Simulation summary

Crystal  Space group  Case  Theory  Remark  Result
the aqueous oxidation of the Ge-Si bond of GeH2F-SiH3 (a cluster model of SiGe) by HO2⁻  -  3 further explicit waters, etchant at 1 mol/L, multistep oxidation  ωB97M-V/SMD//B3LYP-D4  this method missed its lab check; no saddle was found, so a constrained structure stands in for it  Gibbs energy of the third transition state relative to the separated reactants (Ge-Si breaks, 25 °C) -5.6 kJ/mol
amorphous Ga-Zn-O with Ga:Zn = 5:1  -  O atom (bonded to 2 Ga and 1 Zn at 1.81 to 2.09 Å), defect-free quenched configuration #8  HSE06 on r2SCAN geometries  such values missed their lab check; a learned potential made the glass  quadrupole coupling C_Q of ¹⁷O 5.42 MHz
tetragonal AlInP<sub>2</sub>  P-4m2  K substitutional on Al (KAl)  HSE06 hybrid DFT  -  zero phonon line (electron capture at charge -1) 1.18 eV; relaxation energy (electron capture at charge -1) 0.26 eV; mean phonon energy (electron capture at charge -1) 33 meV; lower bound on the Huang Rhys factor (electron capture at charge -1) 7.9; classical barrier to nonradiative capture (electron capture at charge -1) 0.81 eV; emission peak if radiative (electron capture at charge -1) 0.92 eV
isolated slab with 8 metal-atom layers built from bulk non-polar Pbcn Hf<sub>0.5</sub>Zr<sub>0.5</sub>O<sub>2</sub> in the (011) orientation  -  4.9 x 5.7 x 5.2 Å reference cell for hkl, interleaved Hf and Zr planes, top and bottom surfaces each with 2 H<sub>2</sub>O adsorbed per 38 Å² cell  r2SCAN+rVV10  not checked against measurements; it may have no barrier to the lower form; sensitive to the arrangement of H; only metastable  change from the bulk in the spacing between cation layers 7 and 8 (counted from the face with the higher vacuum level) -6.3 %